DFT results

fluorinated wurtzite ZnO(0001), with 5.6 bridging F per nm², surface O atom (bonded to 4 Zn; 1.7 Å below the surface's top heavy atom; one of 6 alike) by r2SCAN ΔSCF on r2SCAN+rVV10 geometries (remark: its lab check passed, but had no case like this; the slab has an unscreened polarization field; the slab's own field lowers the top's lines by roughly 0.2 eV against the substrate's) => core-level O 1s binding-energy shift (relative to the substrate's own line) 0.03 eV, initial-state part of the O 1s shift (relative to the substrate's own line) 0.04 eV
formation of the GeCl(OH)₂⁻ product ion from gas-phase GeCl(OH)₃⁻ by OH loss by ωB97M-V//ωB97X-D3(BJ) (remark: not checked against measurements) => dissociation energy at 0 K 2.05 eV
gas-phase reaction e + Sn(SiH₃) → SiH₃⁺ + Sn + 2e by PBE0-D3(BJ)//ωB97X-D3(BJ) (remark: not checked against measurements; an atom's spin-orbit lowering may be too small) => thermochemical threshold energy at 0 K 10.39 eV
clean molybdenum (110) surface, Mo(CO)6 adsorbed on a full inhibitor layer of butanal (bound by butanal → C4H7O* + ½ H2; 5.9 per nm²), less one molecule per cell,, 1.54 nm² cell by r2SCAN+rVV10 => shortest distance from the molecule's O to an inhibitor's H 2.57 Å, height of the precursor's Mo above the undisturbed layer's top heavy atom 2.0 Å, net Bader charge of the adsorbed molecule -0.03 e
wurtzite AlN with an Y cation site fraction of 8.33% and every dopant column along c fully occupied, stress-free, Al44Y4N48 cell by r2SCAN+rVV10 (remark: the same calculation in HSE06 missed its lab check) => calculated band gap (counting any defect levels) 4.48 eV
methylated amorphous SiO₂ with 2.8 Si-CH₃/nm² and 1.4 OH/nm² (model of SiOCH), reaction O-H* + Ru(tmm)(CO)3 → O-Ru(CO)3(tmm·H)* (Ru(tmm)(CO)3 = tricarbonyl(trimethylenemethane)ruthenium) at a full inhibitor layer of tris(dimethylamino)(methyl)silane (bound by SiMe(NMe2)3 + H* → SiC5H15N2* + C2H7N; 0.7 per nm²), 1.45 nm² cell, gas at 10 Pa by transition-state theory on r2SCAN+rVV10 (remark: not checked against measurements; one patch of a glass that a learned potential made; the product can fall back, so it assumes a further step that takes 1 s; the slab may have a lower form; with estimated vibrations) => log10 of the net rate per site in s⁻¹, ignoring competing reactions (150 °C) -18.6, log10 of the net rate per site in s⁻¹, ignoring competing reactions (250 °C) -17.7, log10 of the net rate per site in s⁻¹, ignoring competing reactions (350 °C) -17.1
pristine TiN(100), reaction Ru(dmbd)(CO)3 → Ru(dmbd)(CO)2* + CO* (Ru(dmbd)(CO)3 = tricarbonyl(2,3-dimethylbutadiene)ruthenium) at a full inhibitor layer of butanal (bound by butanal → C4H7O* + ½ H2; 5.6 per nm²), 1.78 nm² cell, gas at 10 Pa by transition-state theory on r2SCAN+rVV10 (remark: not checked against measurements; a higher saddle may lie on the way; from a constrained structure, not a true saddle; the inhibitors move aside, over an unknown barrier; the true top may be higher; with estimated vibrations) => log10 of the prefactor of the reaction from the adsorbed state in s⁻¹ (250 °C) 11.8, log10 of the rate constant of the reaction from the adsorbed state in s⁻¹ (250 °C) -16.1
4H-SiC, B_{C}–Fᵢ complex, 4H polytype, charge 0, Cs symmetry, atom: the defect's F, with 1 B and 1 Si as neighbours by r²SCAN => single-atom (Einstein) wavenumber (stiffest axis, with all other atoms held) 817 cm-1, single-atom (Einstein) wavenumber (middle axis, with all other atoms held) 296 cm-1, single-atom (Einstein) wavenumber (softest axis, with all other atoms held) 209 cm-1
the aqueous cleavage of the Si-O bond of Si(OSi(OH)3)(OH)2-OSi(OH)3 (a cluster model of SiO2) by HF with H3O⁺, 3 further explicit waters, etchant at 1 mol/L, its parts already together, associative path by ωB97M-V/SMD//B3LYP-D4 (remark: this method missed its lab check) => Gibbs energy barrier at 25 °C (largest rise from the reactants or any minimum reached first) 54.4 kJ/mol, log10 of the Eyring rate per bond in s⁻¹ (25 °C, 1 mol/L of preassociated etchant) 3.3
gas-phase dissociative electron attachment e⁻ + InMe2(OiPr) → InMe(OiPr) + CH3⁻ by B2GP-PLYP-D3(BJ)//ωB97X-D3(BJ) (remark: not checked against measurements) => thermochemical threshold energy at 0 K 2.60 eV
amorphous La₂O₃ network, one H2O molecule, at one cell's lowest site, centred 2.45 Å from the nearest atom of the undisturbed glass, closest contact H to O 1.51 Å, at rest by r2SCAN+rVV10 (remark: a learned potential made the glass; bonds of the glass change; for the intact gas, which may also react with the glass; the energy may include a settling of the glass) => Bader charge of the molecule -0.09 e, longest bond length in the molecule 1.033 Å, largest displacement of an atom of the glass 1.32 Å, strain energy of the glass 0.68 eV
H interstitial defect in amorphous InGaZnO₄, cooling rate = 3 K/ps, 168-atom sample no. 8 by HSE06 (relaxed in HSE06) + transition-state theory with r2SCAN prefactors (remark: a learned potential made the glass; the activation energy is too high, to judge by measurements) => activation energy of the defect's diffusivity (charge +1, 100 to 400 °C) 1.29 eV, log10 of the diffusivity's Arrhenius prefactor in cm²/s (charge +1, 100 to 400 °C) -1.7
CH₂NCH on a NiSi(010) surface terminated by both Ni and Si atoms (indexed with b < a < c) by r2SCAN+rVV10//rev-vdW-DF2 (remark: the same calculation in rev-vdW-DF2 missed its lab check) => formation energy (against CH4(g), NH3(g) and H2(g)) 2.00 eV
a-In–Ga–Zn–O with cation ratio In:Ga:Zn = 10:1:1, O atom (neighbours In at 2.11 Å (which has 3 O), In at 2.19 Å (6 O), In at 2.21 Å (6 O), In at 2.33 Å (6 O); 3.4 Å from the defect) at an O vacancy (charge +1; the missing O was bonded to 3 In and 1 Zn; nearest metals In at 2.2 Å, In at 2.2 Å, Zn at 2.7 Å, In at 2.8 Å and Zn at 3.7 Å) by HSE06 on r2SCAN geometries (remark: not checked against measurements; a learned potential made the glass; this form is never the stable one in HSE06) => isotropic ¹⁷O hyperfine coupling -36.3 MHz, principal ¹⁷O hyperfine value (smallest in size) -26.0 MHz, principal ¹⁷O hyperfine value (middle in size) -26.2 MHz, principal ¹⁷O hyperfine value (largest in size) -56.6 MHz
alpha-Si₃N₄ (space group P31c, #159), point defect Asᵢ by HSE (remark: a lower state may be missing; the host's gap may be too narrow; this method missed its lab check) => transition level above valence band (0/-1) 3.41 eV, transition level below conduction band (0/-1) 2.73 eV
[SbCl₃(OH)₂]²⁻ in aqueous solution, square pyramidal, singlet by ωB97M-V/SMD//B3LYP-D4 with 12 explicit outer waters (remark: a species often fell apart among outer waters) => total intrinsic atomic orbital charge on the outer waters -0.48 e
Si(100)-(2×1), with one Cl on each dimer atom, reaction Cl* + PH2(tBu) → PH(tBu)* + HCl (PH2(tBu) = (tert-butyl)phosphine), 1.18 nm² cell, gas at 10 Pa by transition-state theory on ωB97M-V//r2SCAN+rVV10 (remark: r2SCAN+rVV10 missed its lab check on sticking probabilities; a higher saddle may lie on the way; the saddle may be that of another motion) => log10 of the net rate per site in s⁻¹, ignoring competing reactions (150 °C) -12.8, log10 of the net rate per site in s⁻¹, ignoring competing reactions (250 °C) -10.6, log10 of the net rate per site in s⁻¹, ignoring competing reactions (350 °C) -9.1, log10 of the net rate per site in s⁻¹, ignoring competing reactions (450 °C) -8.0
an isolated pair of neutral Ca and Ti atoms, lowest electronic state found, relative to the separate atoms by scalar-relativistic Hartree-Fock (remark: not checked against measurements) => interaction energy (0.2 Å apart) 8475.3 eV, interaction energy (0.25 Å apart) 5376.1 eV, interaction energy (0.3 Å apart) 3532.4 eV, interaction energy (0.35 Å apart) 2414.4 eV, interaction energy (0.4 Å apart) 1694.7 eV, interaction energy (0.45 Å apart) 1224.0 eV
CoSi₂(111) (bare, Si-Co-Si termination), Cl atom (bonded to Ta, and to Si of the surface; one of 2 alike) of intact adsorbed TaCl5, coverage 0.91 per nm² by RPBE ΔSCF on r2SCAN+rVV10 geometries (remark: not checked against measurements; at best metastable, as a reacted form is lower) => core-level Cl 2p3/2 binding-energy shift (relative to Cl bonded to Ta in gaseous TaCl5, 2.32 Å from its heavy neighbour, after adding the adsorbate-free surface's work function) -1.44 eV
gas-phase dissociative ionization e⁻ + LaMe2(OH) → LaMe2 + OH⁺ + 2 e⁻ by CCSD(T)//ωB97X-D3(BJ) (remark: not checked against measurements) => thermochemical threshold energy at 0 K 18.26 eV
monolayer SnSe in the SnS structure, relaxed from a polar start by r2SCAN+rVV10 (remark: not checked against measurements) => valence band maximum relative to the vacuum above (at 0.78 of the way from Γ to X) -4.639 eV, conduction band minimum relative to the vacuum above (at 0.80 of the way from Γ to Y) -3.263 eV
C (space group Fd-3m), Ru on C's site, in its lowest form at each charge by r²SCAN (remark: one charge would lose its carrier to a band) => transition level above valence band (+1/0) -0.34 eV, pressure coefficient of the transition level's height above the valence band (+1/0) -1 meV/GPa, pressure coefficient of the transition level's depth below the conduction band (+1/0) 6 meV/GPa
gas-phase dissociative ionization e⁻ + Sn(NEtMe) → Sn⁺ + NEtMe + 2 e⁻ by r2SCAN-D4//ωB97X-D3(BJ) (remark: not checked against measurements) => thermochemical threshold energy at 0 K 9.65 eV
NiAl(110) slab with Al/Ni termination and a NH adsorbate layer, 0.94 nm² cell by rev-vdW-DF2 (remark: the surface itself rearranges; at best metastable in rev-vdW-DF2) => work function (13.8 per nm²) 3.04 eV, mean Bader charge per adsorbate (13.8 per nm²) -1.34 e